Computed values

We ran the RPA on formation and cohesion (on PBEsol's orbitals) on RhAsTe in Pca2_1 and found that its RPA atomization energy per atom is 4.03 eV atom⁻¹ and its E_f (RPA) is -0.57 eV atom⁻¹.

We ran the RPA on formation and cohesion (on PBEsol's orbitals) on Sr2Ti3O8 in C2/m and found that its RPA atomization energy per atom is 5.97 eV atom⁻¹.

When TiPd2Al3 in P4/mmm is calculated with the RPA on formation and cohesion (on PBEsol's orbitals), the RPA atomization energy per atom is 4.25 eV atom⁻¹.

We ran the RPA on formation and cohesion (on PBEsol's orbitals) on YPdAs in P6_3mc and found that its RPA atomization energy per atom is 4.74 eV atom⁻¹.

We ran the RPA on formation and cohesion (on PBEsol's orbitals) on titanium diphosphide (TiP2) in Pnma and found that its RPA atomization energy per atom is 4.54 eV atom⁻¹.

We ran the RPA on formation and cohesion (on PBEsol's orbitals) on Li8SnSi in P4/m and found that its RPA atomization energy per atom is 2.22 eV atom⁻¹.

We ran the RPA on formation and cohesion (on PBEsol's orbitals) on beryllium arsenide (Be3As2) in I-42d and found that its RPA atomization energy per atom is 3.24 eV atom⁻¹.

When wurtzite-derived Mg2SbN3 is calculated with the RPA on formation and cohesion (on PBEsol's orbitals), the RPA atomization energy per atom is 3.78 eV atom⁻¹ and the E_f (RPA) is -0.46 eV atom⁻¹.